{"compound": "hydroxylated anatase TiO2(001), with 4.7 terminal OH per nm²", "system": "adsorbed product of the step O-H* + Ti(OEt)4 → O-Ti(OEt)3* + EtOH, coverage 0.78 per nm²", "method": "r2SCAN on r2SCAN+rVV10 geometries", "remark": "the real surface's full reconstruction is left out; the product may have lower forms", "vacuum level (VL) shift due to the adsorbate, referenced to the adsorbate-free surface [eV]": -0.88}
{"compound": "amorphous indium gallium zinc oxide with an atomic ratio of In:Ga:Zn = 5:1:6", "system": "O atom (neighbours Ga at 2.07 Å (which has 4 O), In at 2.16 Å (4 O), In at 2.18 Å (5 O), Zn at 2.18 Å (5 O); 2.15 Å from the defect) at an O vacancy (charge 0; the missing O was bonded to 2 In and 1 Ga; nearest metals In at 1.6 Å, Ga at 1.7 Å, In at 2.4 Å, Zn at 3.3 Å and In at 3.6 Å)", "method": "HSE06 ΔSCF on r2SCAN geometries", "remark": "not checked against measurements; a learned potential made the glass; it may ionize in a larger cell", "XPS chemical shift ΔEb of the O 1s level relative to its mean in the defect-free film [eV]": 0.30}